| compound | space group | method | density of states at the Fermi energy [per eV per atom] |
|---|---|---|---|
| Sc4Ni2InGe4 | C2/m | r²SCAN | 0.28 |